Simulation summary

formula	case	theory	Ir-N distance in the transition state (breaking bond) [Å]	N-H distance in the transition state (forming bond) [Å]	magnitude of the transition state's imaginary frequency (rigid slab) [cm-1]	net Bader charge on the adsorbate in the transition state [e]	zero-point correction to the forward barrier [eV]
the reaction Ir(Me-amd)(CO)2* + H* → Ir(CO)2* + HMe-amd* on Si-terminated IrSi(011) (axes b < a < c)	HMe-amd: N,N'-dimethylacetamidine, Me-amd: N,N'-dimethylacetamidinate	rev-vdW-DF2	2.31	1.43	594	-1.00	-0.05